DFT results

* In3Ga2Al3PN7 (space group Cm): PBEsol enthalpy of mixing ΔH_mix from the Cm end members In3Ga2Al3P8 and In3Ga2Al3N8 76.43 meV atom⁻¹